First-principles data

| Compound | Symmetry | Method | Result |
|---|---|---|---|
| TcAu2Tl5 | P321 | r²SCAN | volume 26.4 Å³ per atom |
| K4(SeS)(CO3) | P3m1 | a learned potential, harmonic, on a structure that the potential relaxed and DFT didn't | lowest optical phonon at Γ (negative if imaginary) by a learned potential 52 cm⁻¹; highest phonon at Γ without the LO shift by a learned potential 1446 cm⁻¹; lowest phonon among the waves that double the cell (negative if imaginary) by a learned potential 27 cm⁻¹; most imaginary phonon (negative, or 0 if there is none) by a learned potential 0 cm⁻¹; top of the phonon spectrum by a learned potential 1504 cm⁻¹; mean phonon frequency by a learned potential 320 cm⁻¹ |